amorphous InGaZnO4 of low density (4.75 g/cm³), Ga atom (neighbours O at 1.81, 1.85 and 1.87 Å; H at 1.62 Å; nearest metal Zn at 2.71 Å; 1.62 Å from the defect) at an O vacancy holding two H (charge +2; as one H on metal and a hydroxyl; the missing O was bonded to 2 In and 1 Ga; nearest metals Ga at 1.7 Å, In at 2.0 Å, In at 2.3 Å, In at 3.6 Å and Zn at 4.6 Å) | HSE06 ΔSCF on r²SCAN geometries (remark: not checked against measurements; a learned potential made the glass; without the cell's charged background, about 0.2 eV higher per unit of positive charge) | ΔBE(Ga 2p) relative to the Ga mean in the defect-free film: 0.10 eV